{"formula": "trigonal Cl6NaPaTl", "sg": "P-31c", "xc": "r2SCAN+rVV10 shifted to the HSE06 gap", "onset of direct absorption at 1 per μm [eV]": 4.71, "calculated onset above band gap [eV]": 1.30, "onset of direct absorption at 10 per μm [eV]": 6.04, "direct absorption at 589 nm [per μm]": 0.00, "efficiency of an ideal solar cell 0.5 μm thick by direct absorption [%]": 0.2}
{"formula": "triclinic C14H16FN5O3", "sg": "P-1", "xc": "r2SCAN+rVV10 shifted to the HSE06 gap", "onset of direct absorption at 1 per μm [eV]": 3.30, "calculated onset above band gap [eV]": 0.05, "onset of direct absorption at 10 per μm [eV]": 3.50, "direct absorption at 589 nm [per μm]": 0.00, "efficiency of an ideal solar cell 0.5 μm thick by direct absorption [%]": 2.2}
{"formula": "rhombohedral Ca2O6TaTl", "sg": "R3", "xc": "r2SCAN shifted to the HSE06 gap", "onset of direct absorption at 1 per μm [eV]": 4.26, "calculated onset above band gap [eV]": 0.29, "onset of direct absorption at 10 per μm [eV]": 4.48, "direct absorption at 589 nm [per μm]": 0.00, "efficiency of an ideal solar cell 0.5 μm thick by direct absorption [%]": 0.0}
{"formula": "CsV4Se8O24Cl", "sg": "I4", "xc": "r2SCAN+U shifted to the HSE06 gap", "onset of direct absorption at 1 per μm [eV]": 3.45, "calculated onset above band gap [eV]": 0.12, "onset of direct absorption at 10 per μm [eV]": 5.25, "direct absorption at 589 nm [per μm]": 0.00, "efficiency of an ideal solar cell 0.5 μm thick by direct absorption [%]": 1.3}
{"formula": "orthorhombic ClGdSe", "sg": "Pmmn", "xc": "r2SCAN+rVV10 shifted to the HSE06 gap", "onset of direct absorption at 1 per μm [eV]": 3.38, "calculated onset above band gap [eV]": 0.07, "onset of direct absorption at 10 per μm [eV]": 3.65, "direct absorption at 589 nm [per μm]": 0.00, "efficiency of an ideal solar cell 0.5 μm thick by direct absorption [%]": 1.8}
{"formula": "monoclinic Er2O6W", "sg": "P2/c", "xc": "r2SCAN shifted to the HSE06 gap", "remark": "4f levels left out", "onset of direct absorption at 1 per μm [eV]": 4.85, "calculated onset above band gap [eV]": 0.01, "onset of direct absorption at 10 per μm [eV]": 5.02, "direct absorption at 589 nm [per μm]": 0.00, "efficiency of an ideal solar cell 0.5 μm thick by direct absorption [%]": 0.0}
{"formula": "orthorhombic Br4LiNaPb", "sg": "Imma", "xc": "r2SCAN shifted to the HSE06 gap+SOC", "onset of direct absorption at 1 per μm [eV]": 3.70, "calculated onset above band gap [eV]": 0.23, "onset of direct absorption at 10 per μm [eV]": 3.83, "direct absorption at 589 nm [per μm]": 0.00, "efficiency of an ideal solar cell 0.5 μm thick by direct absorption [%]": 0.5}
{"formula": "CsRbNaCl3", "sg": "P21/m", "xc": "r2SCAN+rVV10 shifted to the HSE06 gap", "onset of direct absorption at 1 per μm [eV]": 6.18, "calculated onset above band gap [eV]": 0.18, "onset of direct absorption at 10 per μm [eV]": 7.12, "direct absorption at 589 nm [per μm]": 0.00, "efficiency of an ideal solar cell 0.5 μm thick by direct absorption [%]": 0.0}
{"formula": "triclinic CH5PO3N2", "sg": "P-1", "xc": "r2SCAN+rVV10 shifted to the HSE06 gap", "onset of direct absorption at 1 per μm [eV]": 5.90, "calculated onset above band gap [eV]": 0.12, "onset of direct absorption at 10 per μm [eV]": 5.99, "direct absorption at 589 nm [per μm]": 0.00, "efficiency of an ideal solar cell 0.5 μm thick by direct absorption [%]": 0.0}
{"formula": "GaPuF6", "sg": "R-3m", "xc": "r2SCAN shifted to the HSE06 gap", "onset of direct absorption at 1 per μm [eV]": 3.76, "calculated onset above band gap [eV]": 0.02, "onset of direct absorption at 10 per μm [eV]": 7.05, "direct absorption at 589 nm [per μm]": 0.00, "efficiency of an ideal solar cell 0.5 μm thick by direct absorption [%]": 0.3}
{"formula": "orthorhombic Br2ClRb3", "sg": "Immm", "xc": "r2SCAN+rVV10 shifted to the HSE06 gap", "onset of direct absorption at 1 per μm [eV]": 5.70, "calculated onset above band gap [eV]": 0.04, "onset of direct absorption at 10 per μm [eV]": 6.54, "direct absorption at 589 nm [per μm]": 0.00, "efficiency of an ideal solar cell 0.5 μm thick by direct absorption [%]": 0.0}
{"formula": "trigonal FrHoK2O8P2", "sg": "P-3m1", "xc": "r2SCAN shifted to the HSE06 gap", "remark": "4f levels left out", "onset of direct absorption at 1 per μm [eV]": 7.20, "calculated onset above band gap [eV]": 0.61, "onset of direct absorption at 10 per μm [eV]": 7.77, "direct absorption at 589 nm [per μm]": 0.00, "efficiency of an ideal solar cell 0.5 μm thick by direct absorption [%]": 0.0}
{"formula": "SrSnO3", "sg": "R-3c", "xc": "r2SCAN shifted to the HSE06 gap", "onset of direct absorption at 1 per μm [eV]": 4.02, "calculated onset above band gap [eV]": 0.54, "onset of direct absorption at 10 per μm [eV]": 4.55, "direct absorption at 589 nm [per μm]": 0.00, "efficiency of an ideal solar cell 0.5 μm thick by direct absorption [%]": 0.0}
{"formula": "monoclinic Br4F2Rb2Th", "sg": "C2/m", "xc": "r2SCAN+rVV10 shifted to the HSE06 gap", "onset of direct absorption at 1 per μm [eV]": 5.57, "calculated onset above band gap [eV]": 0.47, "onset of direct absorption at 10 per μm [eV]": 5.88, "direct absorption at 589 nm [per μm]": 0.00, "efficiency of an ideal solar cell 0.5 μm thick by direct absorption [%]": 0.0}
{"formula": "triclinic C27H41NO8S", "sg": "P1", "xc": "r2SCAN+rVV10 shifted to the HSE06 gap", "onset of direct absorption at 1 per μm [eV]": 4.48, "calculated onset above band gap [eV]": 0.00, "onset of direct absorption at 10 per μm [eV]": 4.48, "direct absorption at 589 nm [per μm]": 0.00, "efficiency of an ideal solar cell 0.5 μm thick by direct absorption [%]": 0.0}
{"formula": "trigonal NaNd(SO4)2·H2O", "sg": "P3_121", "xc": "r2SCAN shifted to the HSE06 gap", "remark": "4f levels left out", "onset of direct absorption at 1 per μm [eV]": 8.18, "calculated onset above band gap [eV]": 0.39, "onset of direct absorption at 10 per μm [eV]": 8.30, "direct absorption at 589 nm [per μm]": 0.00, "efficiency of an ideal solar cell 0.5 μm thick by direct absorption [%]": 0.0}